First-principles data

Within ωB97X-D3(BJ), the post-reaction complex for the gas-phase ligand metathesis GaF<sub>3</sub> + In(CH<sub>3</sub>)<sub>3</sub> → Ga(CH<sub>3</sub>)F<sub>2</sub> + In(CH<sub>3</sub>)<sub>2</sub>F (singlet state) is found to have an entropy at 298 K and 1 bar relative to the separated reactants of -169.8 J/(mol K), a F-In distance (additional bond between the two reactants) of 2.21 Å, a F-In Mayer bond order (additional bond between the two reactants) of 0.29 and a total Hirshfeld charge on the first reactant's atoms of -0.30 e.

the product complex of the gas-phase reaction MoO2(acac)2 + SiH(NH2)3 → MoH(O)2(acac) + Si(NH2)3(OC(CH3)(CHC(O)(CH3))) (singlet; second reactant: a molecular model of a hydride on nitride; surface modeled: silicon nitride; acac: acetylacetonate) was studied in ωB97X-D3(BJ), where its entropy at 298 K and 1 bar relative to the separated reactants equals -207.9 J/(mol K), its Mo-N distance (additional bond between the two reactants) equals 2.41 Å, its Mo-N Mayer bond order (additional bond between the two reactants) equals 0.37 and its total Hirshfeld charge on the first reactant's atoms equals 0.01 e.

the product complex of the gas-phase protolysis ScCp2Cl + HI → ScCpClI + CpH (singlet state) was studied in ωB97X-D3(BJ), where its entropy at 298 K and 1 bar relative to the separated reactants equals -141.0 J/(mol K) and its total Hirshfeld charge on the first reactant's atoms equals 0.20 e.

the reactant complex of the gas-phase protolysis Ir(acac)(cod) + H2O2 → Ir(OOH)(cod) + Hacac (singlet; Hacac: acetylacetone (enol), acac: acetylacetonate, cod: 1,5-cyclooctadiene) was studied in ωB97X-D3(BJ), where its entropy at 298 K and 1 bar relative to the separated reactants equals -148.8 J/(mol K) and its total Hirshfeld charge on the first reactant's atoms equals 0.10 e.